{"compound": "ordered Mg0.5Cd0.5S0.5Se0.5", "space_group": "P3m1", "method": "MACE-MPA-0 (machine-learned potential)", "volume [Å³/atom]": 26.7}